Task: estimate the HSE06 result for the Sn(Hf)-H(i) complex in m-hafnium oxide (μ_tot(q = -1) = 0 μB, μ_tot(q = -2) = 1 μB, q = -2 in a metastable atomic configuration) (remark: one charge is never the lowest (negative U); the pair isn't bound at some charges; the host also self-traps holes; such energies were too low in their lab check).
Answer: vertical emission energy for recombination of a valence band hole with the defect in charge state -2 3.87 eV

Task: estimate the HISS result for the B(Si)-Ge(Si) complex in alpha-quartz silica (space group P3221) (M_tot = 1 μ_B at q = 0, M_tot = 0 μ_B at q = -1) (remark: such values missed their lab check).
Answer: vertical luminescence energy for conduction-band electron capture, initial defect charge 0 3.86 eV, vertical optical ionization energy, electron to the conduction band, initial charge state -1 7.91 eV, vertical emission energy for recombination of a valence band hole with the defect in charge state -1 1.06 eV and E_abs for hole photoemission to the valence band from q = 0 (vertical) 5.11 eV

Task: estimate the HISS result for Co(C) in carbon (C) (space group Fd-3m) (M_tot = 2 μ_B at q = -1, M_tot = 3 μ_B at q = -2) (remark: such values missed their lab check).
Answer: vertical luminescence energy for conduction-band electron capture, initial defect charge -1 0.96 eV, vertical optical ionization energy, electron to the conduction band, initial charge state -2 1.45 eV, vertical emission energy for recombination of a valence band hole with the defect in charge state -2 4.57 eV and E_abs for hole photoemission to the valence band from q = -1 (vertical) 5.06 eV

Task: estimate the r2SCAN result for the Mg(Ga)-V(Ga) complex in hexagonal gallium nitride (M_tot = 2 μ_B at q = -2, M_tot = 1 μ_B at q = -3) (remark: the pair isn't bound at some charges; such energies were too low in their lab check).
Answer: vertical luminescence energy for conduction-band electron capture, initial defect charge -2 0.18 eV, vertical optical ionization energy, electron to the conduction band, initial charge state -3 1.03 eV, vertical emission energy for recombination of a valence band hole with the defect in charge state -3 1.33 eV and E_abs for hole photoemission to the valence band from q = -2 (vertical) 2.19 eV

Task: estimate the HISS result for Mn(Si) in zinc-blende silicon carbide (M_tot = 4 μ_B at q = -1, M_tot = 5 μ_B at q = -2) (remark: such values missed their lab check).
Answer: vertical luminescence energy for conduction-band electron capture, initial defect charge -1 0.10 eV, vertical optical ionization energy, electron to the conduction band, initial charge state -2 0.82 eV, vertical emission energy for recombination of a valence band hole with the defect in charge state -2 1.93 eV and E_abs for hole photoemission to the valence band from q = -1 (vertical) 2.66 eV

Q: What does HSE06 give for C on O's site in α-Al2O3 (space group R-3c) (net spin 1 μB at charge -1 and 0 μB at charge -2, in a metastable form at charge -1) (remark: such energies were too low in their lab check)?
A: The vertical luminescence energy for conduction-band electron capture, initial defect charge -1 is 2.49 eV, the vertical optical ionization energy, electron to the conduction band, initial charge state -2 is 5.30 eV, the vertical emission energy for recombination of a valence band hole with the defect in charge state -2 is 2.81 eV and the E_abs for hole photoemission to the valence band from q = -1 (vertical) is 5.63 eV.

Task: estimate the HSE06 result for the Zn(Si)-Zn(Si) complex in diamond cubic silicon (space group Fd-3m) (M_tot = 1 μ_B at q = -1, M_tot = 0 μ_B at q = -2) (remark: such energies were too low in their lab check).
Answer: vertical luminescence energy for conduction-band electron capture, initial defect charge -1 0.51 eV, vertical optical ionization energy, electron to the conduction band, initial charge state -2 0.61 eV, vertical emission energy for recombination of a valence band hole with the defect in charge state -2 0.53 eV and E_abs for hole photoemission to the valence band from q = -1 (vertical) 0.63 eV

Q: What does r2SCAN give for C(O) in A-type lanthanum oxide (μ_tot(q = +3) = 1 μB, μ_tot(q = +2) = 2 μB, q = +2 in a metastable atomic configuration) (remark: one charge is never the lowest (negative U); the host also self-traps holes; such energies were too low in their lab check)?
A: The vertical emission energy for recombination of a valence band hole with the defect in charge state +2 is 2.23 eV.

Task: estimate the DD-r2SCAN result for the Sc(Hf)-V(O) complex in ordered Hf0.5Zr0.5O2 (space group Pc) (O site, 2 Hf + 2 Zr neighbours at a mean 2.19 Å, net moment 1 μB at charge 0 and 0 μB at charge -1, metastable form at charge 0) (remark: such values missed their lab check).
Answer: vertical luminescence energy for conduction-band electron capture, initial defect charge 0 0.91 eV and vertical optical ionization energy, electron to the conduction band, initial charge state -1 2.78 eV

Q: What does DD-r2SCAN give for Mn on Ge's site in rutile GeO2 (space group P42/mnm) (net spin 3 μB at charge 0 and 4 μB at charge -1) (remark: such values missed their lab check)?
A: The vertical luminescence energy for conduction-band electron capture, initial defect charge 0 is 0.96 eV, the vertical optical ionization energy, electron to the conduction band, initial charge state -1 is 3.36 eV, the vertical emission energy for recombination of a valence band hole with the defect in charge state -1 is 1.64 eV and the E_abs for hole photoemission to the valence band from q = 0 (vertical) is 4.04 eV.

Task: estimate the DD-r2SCAN result for Ru on Cd's site in zinc-blende CdTe (space group F-43m) (net spin 4 μB at charge 0 and 3 μB at charge -1) (remark: such values missed their lab check).
Answer: vertical luminescence energy for conduction-band electron capture, initial defect charge 0 0.38 eV, vertical optical ionization energy, electron to the conduction band, initial charge state -1 0.65 eV, vertical emission energy for recombination of a valence band hole with the defect in charge state -1 1.15 eV and E_abs for hole photoemission to the valence band from q = 0 (vertical) 1.42 eV

Task: estimate the DD-r2SCAN result for C(i) in monoclinic zirconia (space group P21/c) (μ_tot(q = +4) = 0 μB, μ_tot(q = +3) = 1 μB, q = +3 in a metastable atomic configuration) (remark: one charge is never the lowest (negative U); such values missed their lab check).
Answer: vertical luminescence energy for conduction-band electron capture, initial defect charge +4 0.96 eV and vertical optical ionization energy, electron to the conduction band, initial charge state +3 4.76 eV

Task: estimate the HISS result for Ta(Ga) in zinc-blende gallium phosphide (M_tot = 1 μ_B at q = +1, M_tot = 2 μ_B at q = 0) (remark: such values missed their lab check).
Answer: vertical luminescence energy for conduction-band electron capture, initial defect charge +1 1.49 eV, vertical optical ionization energy, electron to the conduction band, initial charge state 0 1.74 eV, vertical emission energy for recombination of a valence band hole with the defect in charge state 0 0.80 eV and E_abs for hole photoemission to the valence band from q = +1 (vertical) 1.05 eV

Q: What does HSE06 give for Pt(Al) in wurtzite aluminum nitride (M_tot = 2 μ_B at q = -1, M_tot = 1 μ_B at q = -2) (remark: such energies were too low in their lab check)?
A: The vertical luminescence energy for conduction-band electron capture, initial defect charge -1 is 1.25 eV, the vertical optical ionization energy, electron to the conduction band, initial charge state -2 is 2.85 eV, the vertical emission energy for recombination of a valence band hole with the defect in charge state -2 is 2.75 eV and the E_abs for hole photoemission to the valence band from q = -1 (vertical) is 4.35 eV.

Task: estimate the HSE06 result for Sc on Ti's site in anatase TiO2 (space group I41/amd) (net spin 1 μB at charge 0 and 0 μB at charge -1) (remark: the same atoms are lower as another defect; such energies were too low in their lab check).
Answer: vertical luminescence energy for conduction-band electron capture, initial defect charge 0 1.39 eV

Task: estimate the HISS result for the Ca(Ga)-V(Ga) complex in monoclinic gallium oxide (on Ga bonded to 4 O at 1.84 Å on average and Ga bonded to 4 O at 1.84 Å on average, magnetization 4 μB per cell at charge +2 and 3 μB per cell at charge +1, not the lowest-energy form at charge +1) (remark: it has rearranged away from the named sites; one charge is never the lowest (negative U); the same atoms are lower as another defect; the spin is unsure; such values missed their lab check).
Answer: vertical luminescence energy for conduction-band electron capture, initial defect charge +2 2.47 eV